compound, symmetry, system, theory, remark, N(E) within ~0.4 eV of E_F [states/eV per atom]
BiRuO3, R3c, -, DFT (r2SCAN), "doubtful: the average over energy may be far from the value at the Fermi level itself, and can even change the other way", 0.555
MgInNb₆, Pm3̄, "m/n superlattice, m = 1, n = 1", DFT (PBEsol), "doubtful: the average over energy may be far from the value at the Fermi level itself, and can even change the other way", 1.355
Ni2AgCuSn4, P2/m, -, DFT (PBE), -, 0.477
NbW₂, Fmmm, -, PW91, -, 0.476
Pd₂Cu₂InSnBi₂, P3m1, "m/n superlattice, m = 1, n = 1", AM05, -, 0.380
A15 trimolybdenum silicide, -, -, DFT (PBEsol), -, 0.441
CoCuAs2P2, P1, 4 + 4 superlattice, DFT (LDA), -, 0.264
Zr₂TaTiSi₄, Pm, "m/n superlattice, m = 1, n = 1", DFT (r2SCAN), -, 0.376